Simulation summary

formula; theory; remark; elastic modulus (E) [GPa]; average coordination number; average bond length [angstrom]; formation energy E_f [eV/atom]; p [GPa]
a-Si₆₄H₃₆ (2.053 g/cc); r²SCAN+rVV10; a learned potential made the glass; 73.548; 4.000; 2.333; 0.199; 3.217